Computed values

- YHfTiIr2 (I-4m2): r²SCAN elastic shear modulus 33.3 GPa, modulus of elasticity 93.0 GPa, Poisson's ratio σ 0.40, density ρ 11.4 g/cm3, B 151 GPa, universal elastic anisotropy index 0.80
- Cr2Rh9Ir (P4/mmm): r²SCAN elastic shear modulus 159 GPa, modulus of elasticity 395 GPa, Poisson's ratio σ 0.24, density ρ 12.4 g/cm3, B 253 GPa, universal elastic anisotropy index 0.32
- La3SnTe2 (Immm): r2SCAN+rVV10 elastic shear modulus 30.6 GPa, modulus of elasticity 77.7 GPa, Poisson's ratio σ 0.27, density ρ 6.34 g/cm3, B 55.8 GPa, universal elastic anisotropy index 2.3
- MgRuGa2 (P2_1/c): r²SCAN elastic shear modulus 47.0 GPa, modulus of elasticity 123 GPa, Poisson's ratio σ 0.30, density ρ 6.68 g/cm3, B 102 GPa, universal elastic anisotropy index 0.46
- K3MoO(SH)S3 (Pmn2_1): r2SCAN+rVV10 elastic shear modulus 12.2 GPa, modulus of elasticity 30.9 GPa, Poisson's ratio σ 0.26, density ρ 2.47 g/cm3, B 21.5 GPa, universal elastic anisotropy index 0.05
- Ba4Sb6O19 (I23): r²SCAN elastic shear modulus 58.2 GPa, modulus of elasticity 147 GPa, Poisson's ratio σ 0.26, density ρ 6.02 g/cm3, B 103 GPa, universal elastic anisotropy index 0.26
- Ca3Ir4Ge13 (Pm-3n): r²SCAN elastic shear modulus 61.4 GPa, modulus of elasticity 155 GPa, Poisson's ratio σ 0.26, density ρ 8.23 g/cm3, B 108 GPa, universal elastic anisotropy index 0.13
- Ag4Ga (I4/m): r²SCAN elastic shear modulus 18.7 GPa, modulus of elasticity 52.8 GPa, Poisson's ratio σ 0.41, density ρ 9.78 g/cm3, B 98.4 GPa, universal elastic anisotropy index 5.9
- LaCo2Si (Cmcm): r²SCAN elastic shear modulus 46.9 GPa, modulus of elasticity 122 GPa, Poisson's ratio σ 0.30, density ρ 6.90 g/cm3, B 104 GPa, universal elastic anisotropy index 0.35
- AgF3 (Im-3): r²SCAN elastic shear modulus 14.8 GPa, modulus of elasticity 35.0 GPa, Poisson's ratio σ 0.19, density ρ 4.33 g/cm3, B 18.6 GPa, universal elastic anisotropy index 1.0
- Ho3GaO6 (Cmc2_1): r²SCAN elastic shear modulus 72.0 GPa, modulus of elasticity 188 GPa, Poisson's ratio σ 0.30, density ρ 8.46 g/cm3, B 159 GPa, universal elastic anisotropy index 0.40
- C5H4CaN2O5 (P2_1/c): r2SCAN+rVV10 elastic shear modulus 20.4 GPa, modulus of elasticity 53.4 GPa, Poisson's ratio σ 0.31, density ρ 2.18 g/cm3, B 41.3 GPa, universal elastic anisotropy index 2.5
- Hf3Ru4Zn (P4/mmm): r²SCAN elastic shear modulus 101 GPa, modulus of elasticity 261 GPa, Poisson's ratio σ 0.29, density ρ 13.1 g/cm3, B 207 GPa, universal elastic anisotropy index 0.21
- Y2CuTe (Cmcm): r2SCAN+rVV10 elastic shear modulus 34.1 GPa, modulus of elasticity 87.8 GPa, Poisson's ratio σ 0.29, density ρ 6.08 g/cm3, B 68.4 GPa, universal elastic anisotropy index 0.90
- LaHfTiIr2 (I-4m2): r²SCAN elastic shear modulus 29.7 GPa, modulus of elasticity 83.3 GPa, Poisson's ratio σ 0.40, density ρ 11.7 g/cm3, B 139 GPa, universal elastic anisotropy index 0.33
- Tm5S7 (C2/m): r²SCAN elastic shear modulus 45.3 GPa, modulus of elasticity 116 GPa, Poisson's ratio σ 0.28, density ρ 6.81 g/cm3, B 88.1 GPa, universal elastic anisotropy index 0.45
- LaAg2Si2 (I4/mmm): r²SCAN elastic shear modulus 59.0 GPa, modulus of elasticity 147 GPa, Poisson's ratio σ 0.25, density ρ 6.90 g/cm3, B 97.4 GPa, universal elastic anisotropy index 0.23
- NdGaGe2O7 (P21/c): r²SCAN elastic shear modulus 62.1 GPa, modulus of elasticity 163 GPa, Poisson's ratio σ 0.31, density ρ 5.71 g/cm3, B 143 GPa, universal elastic anisotropy index 0.60
- Zr3N2 (R-3m): r²SCAN elastic shear modulus 105 GPa, modulus of elasticity 267 GPa, Poisson's ratio σ 0.27, density ρ 6.88 g/cm3, B 196 GPa, universal elastic anisotropy index 0.98
- Ba4YFe3O12 (P-1): r2SCAN+U elastic shear modulus 32.0 GPa, modulus of elasticity 87.5 GPa, Poisson's ratio σ 0.37, density ρ 5.85 g/cm3, B 108 GPa, universal elastic anisotropy index 8.5
- Pt2AuGa4 (C2/m): r²SCAN elastic shear modulus 23.8 GPa, modulus of elasticity 67.2 GPa, Poisson's ratio σ 0.41, density ρ 11.6 g/cm3, B 121 GPa, universal elastic anisotropy index 10
- LiHoS2 (R-3m): r²SCAN elastic shear modulus 32.4 GPa, modulus of elasticity 80.7 GPa, Poisson's ratio σ 0.24, density ρ 4.87 g/cm3, B 51.2 GPa, universal elastic anisotropy index 0.83
- C4H4O5N (P-1): r2SCAN+rVV10 elastic shear modulus 10.6 GPa, modulus of elasticity 27.5 GPa, Poisson's ratio σ 0.30, density ρ 1.90 g/cm3, B 18.4 GPa, universal elastic anisotropy index 16
- Zr4GaSnC2 (P-6m2): r²SCAN elastic shear modulus 94.5 GPa, modulus of elasticity 231 GPa, Poisson's ratio σ 0.22, density ρ 6.83 g/cm3, B 138 GPa, universal elastic anisotropy index 0.01